{"compound": "AsLaNZn (11-20)", "space_group": "R3m", "system": "t_film = 7.9 Å", "method": "r²SCAN", "surface energy [J/m²]": 0.80}
{"compound": "ordered Ga2Se1.5Te1.5 (010)", "space_group": "Cm", "system": "t_film = 6.1 Å", "method": "HSE06", "surface energy [J/m²]": 0.31}
{"compound": "Ag5SnSe6", "space_group": "C2/m", "system": "(010) surface, 17.3 Å film", "method": "r²SCAN", "surface energy [J/m²]": 0.49}
{"compound": "Ca5Mg", "space_group": "P-6m2", "system": "(11-20) surface, 3.8 Å film", "method": "AM05", "remark": "doubtful: it includes the strain energy of another functional's geometry", "surface energy [J/m²]": 0.72}